Simulation summary

When In2GaAl2P5 [R3m] is calculated with PET-MAD-S 1.6 (machine-learned potential), the volume is 22.5 A^3/atom.
When ordered Ge<sub>0.8</sub>Sn<sub>0.2</sub> [Imm2] is calculated with PBEsol, the formation energy per atom is 0.03 eV/atom.
When the (11-20) facet of ZrSiC<sub>2</sub> [R3m] (4.9 Å thin film) is calculated with PBE+rVV10L, the work function φ is 3.66 eV.
When marcasite-type osmium diphosphide [Pnnm] is calculated with PBEsol, the formation energy per atom is -0.59 eV/atom. In experiments on it, the formation enthalpy is -31.5 kcal/mol (298 K).